Calculated properties

DFT-LDA run on CsH2I (Pmmn) (remark: without LO-TO splitting) finished: ω_max(Γ) = 4271 cm-1
SevenNet-0 (machine-learned potential) run on orthorhombic In3AsS2 (#71) (remark: without LO-TO splitting) finished: ω_max(Γ) = 201 cm-1
r2SCAN+D3(BJ) run on laitakarite (Bi4Se3), under biaxial strain of +2% in the (0001) plane (remark: without LO-TO splitting) finished: ω_max(Γ) = 160 cm-1
DFT (PBEsol) run on rhombohedral RbHS (#160), pressurized to 3 GPa (remark: without LO-TO splitting) finished: ω_max(Γ) = 2584 cm-1
r2SCAN meta-GGA run on rhombohedral SnPd2Ca (#166), uniaxial strain ε = +3% along [1-100] (remark: without LO-TO splitting) finished: ω_max(Γ) = 218 cm-1
Stillinger-Weber (force field) run on trigonal ordered ZnSe0.125Te0.875 (#156), under biaxial strain of -1% in the (10-10) plane (remark: without LO-TO splitting) finished: ω_max(Γ) = 306 cm-1
DFT (PBEsol) run on BaRuFeSe6 (P312) (remark: without LO-TO splitting) finished: ω_max(Γ) = 278 cm-1
DFT (PBEsol) run on rhombohedral InB4NAs4 (#160), under biaxial strain of +2.4% in the (10-10) plane (remark: without LO-TO splitting) finished: ω_max(Γ) = 883 cm-1
r2SCAN meta-GGA run on tetragonal Ag5Fe4 (#139) (remark: without LO-TO splitting) finished: ω_max(Γ) = 270 cm-1
DFT (PBEsol) run on Zr2Ta3Ir (R-3m) (remark: without LO-TO splitting) finished: ω_max(Γ) = 249 cm-1
r2SCAN+rVV10 run on trigonal ordered ZrS1.5Te0.5 (#156) (remark: without LO-TO splitting) finished: ω_max(Γ) = 329 cm-1
HSE06 hybrid DFT run on InTiPt6 (P4/mmm) (remark: without LO-TO splitting) finished: ω_max(Γ) = 230 cm-1
SevenNet-l3i5 (machine-learned potential) run on rhombohedral RbSbF6 (#148) (remark: doubtful: it relaxed to a cell whose proportions differ from the given one's by over 8%; without LO-TO splitting) finished: ω_max(Γ) = 614 cm-1
r2SCAN+D3(BJ) run on tetragonal BiYO2I2 (#99), under biaxial strain of +1% in the (001) plane (remark: without LO-TO splitting) finished: ω_max(Γ) = 469 cm-1
MACE-MPA-0 (machine-learned potential) run on MoCo2 (Cmcm), at 5 GPa (remark: without LO-TO splitting) finished: ω_max(Γ) = 225 cm-1
HSE06 hybrid DFT run on orthorhombic Sn3AgAu4 (#25) (remark: without LO-TO splitting) finished: ω_max(Γ) = 169 cm-1
DFT (PBEsol) run on cubic Hf3MgN4 (#221) (remark: without LO-TO splitting) finished: ω_max(Γ) = 543 cm-1
HSE06 hybrid DFT run on cubic GaRhRuTa (#216), constrained to the ZrRuRhGa lattice (remark: without LO-TO splitting) finished: ω_max(Γ) = 172 cm-1
MACE-MPA-0 (machine-learned potential) run on rhombohedral WTa4 (#166), uniaxial strain ε = -3% along [11-20] (remark: without LO-TO splitting) finished: ω_max(Γ) = 160 cm-1
r2SCAN meta-GGA run on cubic LaBa2AsO6 (#225) (remark: without LO-TO splitting) finished: ω_max(Γ) = 742 cm-1
PET-MAD-S 1.6+D3(BJ) (machine-learned potential) run on orthorhombic ScNaH4 (#63) (remark: doubtful: it relaxed to a cell whose proportions differ from the given one's by over 8%; without LO-TO splitting) finished: ω_max(Γ) = 1562 cm-1
SevenNet-0 (machine-learned potential) run on V5Pt (Cmmm), on the lattice of V5Ni (remark: without LO-TO splitting) finished: ω_max(Γ) = 267 cm-1
PET-OMat-S (machine-learned potential) run on orthorhombic Al2Co (#63) (remark: without LO-TO splitting) finished: ω_max(Γ) = 441 cm-1
LDA+SOC run on Hg3BiClI2 (Pm) (remark: without LO-TO splitting) finished: ω_max(Γ) = 213 cm-1